{"formula": "Ag2SSe2Sn", "sg": "Cmc21", "xc": "HSE06+D3", "mean atomic volume [Å³ per atom]": 25.4}
{"formula": "Bi2Pd3S2", "sg": "C2/m", "xc": "r2SCAN+rVV10", "mean atomic volume [Å³ per atom]": 20.8}